Fe5Zn4Si [P4/mmm] was studied in PBEsol (remark: without LO-TO splitting), where its top zone-centre optical mode equals 361 cm-1.

MnAu3 [I4/mmm] was studied in r2SCAN (remark: not the ground state), where its magnetic moment equals 1.15 Bohr magnetons per atom.

Within r2SCAN, NiGeO3 [R32] is found to have a formation energy from the elements of -1.53 eV per atom.

CsMg2Cd2As3 [P-4m2] was studied in WC, where its calculated min. direct gap equals 0.699 eV.